[transition-state theory on HSE06-D3(BJ)//r2SCAN+rVV10] amorphous HfO2 surface with an OH density of 6.7 nm⁻², reaction O-H* + HfCl4 → O-HfCl3* + HCl at a full inhibitor layer of pinacolborane (bound by HBpin + H* → BC6H12O2* + H2; 3.3 per nm²), A = 1.19 nm², P = 10 Pa (remark: not checked against measurements; from a constrained structure, not a true saddle; one patch of a glass that a learned potential made; the true top may be higher; with estimated vibrations): log k (base 10, k in s⁻¹) for the surface reaction from the adsorbed state at 250 °C = -6.6
[transition-state theory on optB88-vdW//r2SCAN+rVV10] Cu (100), bare, reaction Hf(NMe2)4 → Hf(NMe2)3* + NMe2* (Hf(NMe2)4 = tetrakis(dimethylamido)hafnium) at a full inhibitor layer of aniline (bound by aniline → C6H6N* + ½ H2; 3.9 per nm²), A = 1.01 nm², P = 10 Pa (remark: not checked against measurements; a higher saddle may lie on the way; a lower path may exist; an unconfirmed saddle; the inhibitors move aside, over an unknown barrier; with estimated vibrations): log k (base 10, k in s⁻¹) for the surface reaction from the adsorbed state at 250 °C = -18.4